DFT results

r2SCAN+rVV10 with HSE06 band edges predicts that C2/c Cu6Sn5(100) on Pa-3 MgTe2(110) (remark: this method failed a lab check: a barrier's change between two metals on one substrate) has an n-type SBH of 0.78 eV and a p-type SBH of 0.97 eV.
r2SCAN+rVV10 with HSE06 band edges predicts that TiSi₂(021) (Cmcm) on Ho₂O₃(110) (remark: this method failed a lab check: a barrier's change between two metals on one substrate; 4f levels left out) has an n-type SBH of 1.35 eV and a p-type SBH of 4.18 eV.
r2SCAN with HSE06 band edges predicts that Li on InAs(110) (remark: this method failed a lab check: a barrier's change between two contacts on one III–V crystal; this method failed a lab check: a barrier's change between two nitrides or other such compounds on Si or Ge) has an n-type SBH of -1.05 eV and a p-type SBH of 1.30 eV.
r2SCAN+rVV10 with HSE06 band edges gives NiSi(001) on Cu₂O(110) (remark: this method failed a lab check: a barrier's change between two metals on one substrate) an n-type SBH of 0.42 eV and a p-type SBH of 1.54 eV.